According to DFT (r2SCAN), ZrAsTe (Immm) has an incompressibility of 69 GPa.